DFT results

| Formula | Space group | Functional | Cell volume per atom [Å³ per atom] |
|---|---|---|---|
| ZrTiPtS₆ | P3m1 | r2SCAN+D3(BJ) | 20 |